## amorphous Si2N2O with 1.7 NH2, 3.4 OH and 3.4 NH per nm², etch step (*N)(*O)2Si(NH2) + HF(g) + HF(g) → (*O)2SiF(NH2) + *NH + HF(g) (HF breaking the Si-N back bond, with a second HF as the proton's relay), at the Si that starts bonded to O at 1.63, O at 1.64, N at 1.71 and N at 1.72 Å, whose 1.72 Å bond breaks, 1.18 nm² cell
r²SCAN+rVV10 results
remark: not checked against measurements; its edge-sharing tetrahedra may be unusually reactive; one patch of a glass that a learned potential made; one site of one small amorphous model; the surface is metastable, as it has a lower form
reaction energy (from the separated reactants to the separated products): -0.56 eV
reaction energy (from the separated reactants to the adsorbed products, before desorption): -1.14 eV
desorption energy of the gaseous product: 0.59 eV

## a-BN (sp²), reaction B-N + H2S → B-SH + H-N of one molecule with one B-N bond, at one 1.51 Å bond picked as typical, with the attacked B bonded to 3 N, and the leaving N to 3 B at angles of 102° and 125° to the bond
PBE0-D3(BJ) on r²SCAN+rVV10 geometries results
remark: the same calculation in r2SCAN+rVV10 missed its lab check on reaction energies; the glass is a bond-switching model; other bonds change too
reaction energy (from the free gas and the empty glass, negative if favourable): 0.77 eV

## reaction Ti(N(CH3)2)3(Cp)* + H* → Ti(N(CH3)2)3* + CpH* on Si-terminated C49-TiSi2(021) (axes a < c < b)
rev-vdW-DF2 results
remark: this method puts whole depositions too far uphill
reaction energy (each species adsorbed separately): -0.71 eV

## the reaction Ir(C2H4)* → Ir* + C2H4* on Ir(111) precovered with 5.8 N per nm², 1.03 nm² cell
optB88-vdW//rev-vdW-DF2 results
remark: this method puts whole depositions too far uphill
reaction energy (each species adsorbed separately): 0.55 eV

## Si0.5Ge0.5(100)-(2×1), with one Cl on each dimer atom, etch step (*Ge)(*Si)SiCl2 + HCl(g) → (*Ge)SiCl3 + *SiH (HCl breaking the Si-Si back bond; once the site has reacted with 1 HCl), 1.22 nm² cell
RPBE//r²SCAN+rVV10 results
remark: not checked against measurements; includes the strain of a crowded layer; one random arrangement of the alloy; other bonds change too
reaction energy (from the separated reactants to the product): -0.03 eV

## the reaction HCOOH* → CHOH* + O* on Ru(0001) precovered with 2.9 CH2CHCH2 per nm², 1.02 nm² cell
rev-vdW-DF2 results
remark: not checked against measurements; an adsorbed state may be short-lived
reaction energy (each species adsorbed separately): -0.38 eV

## reaction Hf(MeCp)2(NH3)* → Hf(MeCp)2(NH2)* + H* on Hf/N-terminated HfN(100)
rev-vdW-DF2 results
remark: this method puts whole depositions too far uphill
reaction energy (each species adsorbed separately): -1.99 eV

## the reaction Pt(CH2CHCH2)2* → Pt(CH2CHCH2)* + CH2CHCH2* on Pt(111)
r²SCAN+rVV10//rev-vdW-DF2 results
remark: this method puts whole depositions too far uphill
reaction energy (each species adsorbed separately): -0.30 eV

## dissociation of adsorbed H₂ into 2 H adatoms on Mo(321) with CH₂CHCH₂ preadsorbed at 2.7 nm⁻², 1.11 nm² cell
rev-vdW-DF2 results
remark: not checked against measurements
reaction energy (each species adsorbed separately): -1.24 eV

## clean (110) surface of GaP, reaction Mg (adatom) + Ga (top layer) → Mg (top layer) + Ga (adatom) (an adatom's exchange into the top layer), 1.25 nm² cell
HSE06-D3(BJ)//r²SCAN+rVV10 results
remark: not checked against measurements
reaction energy: 0.05 eV

## clean Si(001)-(2×1) under +3.0% biaxial strain, reaction Bi (second layer) + Si (top layer) → Bi (top layer) + Si (second layer) (direct exchange between the top two layers; the two bonded atoms swap places directly, with no adatom or vacancy to help), 2.51 nm² cell
rev-vdW-DF2//r²SCAN+rVV10 results
remark: not checked against measurements; a bare dimer is flat rather than buckled in some state; its electronic state is in doubt; on this stretched face a flat dimer may be lower
reaction energy: -1.10 eV

## organosilicate glass (SiCOH) with one methyl group to three Si (modelled as Si30C10O55H30), reaction Si-CH3 + CH3OH → Si-OCH3 + CH4 of one molecule with one Si-CH3 bond, at one 1.84 Å bond picked for a low transition state, with the attacked Si bonded to 3 O and 1 C, and the leaving C to 3 H and 1 Si at angles of 110°, 111° and 112° to the bond
rev-vdW-DF2 on r²SCAN+rVV10 geometries results
remark: the same calculation in r2SCAN+rVV10 missed its lab check on reaction energies; the glass is a bond-switching model
reaction energy (from the free gas and the empty glass, with the by-product removed to the gas, negative if favourable): -1.24 eV

## SiH₂I–I bond-breaking step SiH₂I₂* → SiH₂I* + I* on Si-terminated t-MoSi₂(112) with 1.8 C₆H₆ nm⁻² preadsorbed, 1.65 nm² cell
optB88-vdW//rev-vdW-DF2 results
remark: not checked against measurements; an adsorbed state may be short-lived
reaction energy (each species adsorbed separately): -1.05 eV

## reaction Rh(cyclo[CH2CH2CHCHCH2CHCHCH])(Cp)* → Rh(Cp)* + cyclo[CH2CH2CHCHCH2CHCHCH]* on Rh(100)
optB88-vdW//rev-vdW-DF2 results
remark: this method puts whole depositions too far uphill; an adsorbate's ring lies on the surface, and has nearly left its metal
reaction energy (each species adsorbed separately): -0.67 eV

## reaction CN* → C* + N* on Al/Co-terminated CoAl(110) precovered with 6.6 Al(CH3) per nm², 0.91 nm² cell
r²SCAN+rVV10//rev-vdW-DF2 results
remark: not checked against measurements; the program warned about an electronic state; the slab's lower magnetic state isn't used
reaction energy (each species adsorbed separately): 0.63 eV

## AlH(CH₃)* dissociating to Al(CH₃)* + H* on Al/Cu-terminated θ-CuAl₂(101)
optB88-vdW//rev-vdW-DF2 results
remark: this method puts whole depositions too far uphill
reaction energy (each species adsorbed separately): -0.05 eV